Computed values

crystal, symmetry, system, functional, remark, result, measured
TaNb3V2C6, "C2/m, No. 12", "(100) face, slab thickness = 9.2 Å", r²SCAN, doubtful: it includes the strain energy of another functional's geometry, specific surface energy 3.08 J m-2, -
In3Se2S, Cm, -, PBE+D3, -, computed min. direct gap 0.468 eV, -
MgAl2S2Se2, "R-3m, No. 166", "Cu dopant on a Mg site (Cu_Mg), at a (0001) biaxial strain of -2.4% (ordered structure's axes), site fraction 1/4", PBE+D3(BJ), -, substitutional energy 3.41 eV, -
C54 titanium disilicide, "Fddd, No. 70", "(001) face, slab thickness = 4.3 Å", PBEsol, doubtful: it includes the strain energy of another functional's geometry, specific surface energy 2.14 J m-2, -
hcp copper, -, "(0001) face, slab thickness = 12.3 Å", PBE, -, vacuum work function 4.68 eV, Cu (Fm-3m): work function = 4.59 eV
CoCO3, R-3c, -, PBEsol, not the ground state, maximum spin magnetic moment on a single atom 2.542 μB, -
MgCd2Te3, "P3m1, No. 156", "(11-20) face, slab thickness = 9.3 Å", HSE06@PBE, -, EA 3.59 eV, -
WMo3Te8, Pmm2, "neutral Te vacancy (site 2 of 4), 24-atom cell, from the pure elements", r²SCAN, doubtful: it includes the strain energy of another functional's geometry, ΔEf 2.84 eV, -